First-principles data

Formula; Space group; Case; Theory; Result
Hg1 Sb4 Sn2 Zn1; I-4; [110], [001] shear strain component = +3%; DFT-r2SCAN; "average nearest-neighbor distance ⟨d_NN⟩ 2.716 angstrom; min. Hg–1NN distance 2.794 angstrom; largest Hg–ligand distance in the first coordination shell 2.808 angstrom"
beta-Si3N4; -; under uniaxial strain of +2% in the [0001] direction, other dimensions fixed; DFT-r2SCAN; "average nearest-neighbor distance ⟨d_NN⟩ 1.737 angstrom; min. Si–1NN distance 1.734 angstrom; largest Si–ligand distance in the first coordination shell 1.754 angstrom"